gas-phase insertion NbH3Cp2 + SiCl2 → NbH2(SiHCl2)Cp2 by ωB97X-D3(BJ) -> Nb–H bond distance (reacting bond, first reactant) 1.74 Å, Mayer bond order of the first reactant's reacting niobium–hydrogen bond 0.85, Hirshfeld partial charge on the Nb atom of the first reactant 0.41 e